{"compound": "NiV3O6", "space_group": "Ia-3", "method": "r²SCAN", "energy of formation [eV/atom]": -2.35}
{"compound": "AlInO₅Sr₂", "space_group": "Ima2", "method": "r²SCAN", "energy of formation [eV/atom]": -2.82}
{"compound": "B₂CrGaO₆", "space_group": "R3̄", "method": "HSE", "energy of formation [eV/atom]": -2.34}
{"compound": "AsLiO₄Zn", "space_group": "R3", "method": "r²SCAN", "energy of formation [eV/atom]": -1.76}
{"compound": "AlAs₄Cs₂Mn₂Zn", "space_group": "C222", "method": "r²SCAN", "energy of formation [eV/atom]": -0.63}
{"compound": "O₈TeZr₃", "space_group": "P1̄", "method": "r²SCAN", "energy of formation [eV/atom]": -3.03}
{"compound": "Co₁₅LuS₃₂Zn₈", "space_group": "R3m", "method": "r²SCAN", "energy of formation [eV/atom]": -0.66}
{"compound": "MnO₈Sn₃", "space_group": "P2/c", "method": "r2SCAN+rVV10", "energy of formation [eV/atom]": -1.95}
{"compound": "O₇Si₄Te", "space_group": "P3̄m1", "method": "r²SCAN", "energy of formation [eV/atom]": -2.59}
{"compound": "Ti14Nb5O4N17", "space_group": "P-1", "method": "r²SCAN", "energy of formation [eV/atom]": -1.92}
{"compound": "Pd₄Sn", "space_group": "R3̄m", "method": "r²SCAN", "energy of formation [eV/atom]": -0.40}
{"compound": "Mg2TlSn2As5", "space_group": "P1", "method": "r2SCAN+rVV10", "energy of formation [eV/atom]": -0.29}
{"compound": "N₁₀Ti₉", "space_group": "Cmmm", "method": "r²SCAN", "energy of formation [eV/atom]": -1.85}
{"compound": "L21 Fe₂GaV", "method": "r2SCAN+rVV10", "energy of formation [eV/atom]": -0.18}
{"compound": "Mg16Hf15TiN32", "space_group": "P-4m2", "method": "r2SCANh", "energy of formation [eV/atom]": -1.68}
{"compound": "NaBrF4", "space_group": "I-4", "method": "r²SCAN", "energy of formation [eV/atom]": -1.63}
{"compound": "Cu₂S₂SeSi", "space_group": "Cmc2₁", "method": "HSE06+D3", "energy of formation [eV/atom]": -0.51}
{"compound": "Pd₆SnZr", "space_group": "Fm3̄m", "method": "r²SCAN", "energy of formation [eV/atom]": -0.64}
{"compound": "AuCuGa₂S₄", "space_group": "I4̄", "method": "r²SCAN", "energy of formation [eV/atom]": -0.57}
{"compound": "GeKS₄Sc₄", "space_group": "R3̄m", "method": "r²SCAN", "energy of formation [eV/atom]": -1.84}
{"compound": "Ba₃N₁₂Zr₈", "space_group": "P3̄m1", "method": "r²SCAN", "energy of formation [eV/atom]": -1.67}
{"compound": "IPbSbSeTe", "space_group": "R3̄m", "method": "r2SCAN+rVV10", "energy of formation [eV/atom]": -0.43}
{"compound": "Cd₃₀Hg₄Te", "space_group": "C2/m", "method": "r2SCAN+rVV10", "energy of formation [eV/atom]": 0.02}
{"compound": "Al₂₂GaGdGe₆O₄₈", "space_group": "P1", "method": "r²SCAN", "energy of formation [eV/atom]": -2.92}
{"compound": "InVW₈", "space_group": "R3m", "method": "r²SCAN", "energy of formation [eV/atom]": 0.11}
{"compound": "AgCa₃GdO₁₆Pd₁₁", "space_group": "Cm", "method": "r²SCAN", "energy of formation [eV/atom]": -1.38}
{"compound": "PrPtSn", "space_group": "P6̄2m", "method": "r²SCAN", "energy of formation [eV/atom]": -1.13}
{"compound": "In₂Rh", "space_group": "Fddd", "method": "r²SCAN", "energy of formation [eV/atom]": -0.42}
{"compound": "AgAl₈Bi₂₂LaO₄₈", "space_group": "Pm", "method": "r2SCANh", "energy of formation [eV/atom]": -1.73}
{"compound": "AsSiTa", "space_group": "P4/nmm", "method": "r²SCAN", "energy of formation [eV/atom]": -0.34}
{"compound": "Cu₂RaS₄Ti", "space_group": "Ama2", "method": "r2SCAN+rVV10", "energy of formation [eV/atom]": -1.36}
{"compound": "LaLuO₅Ti", "space_group": "Pnma", "method": "HSE", "energy of formation [eV/atom]": -3.52}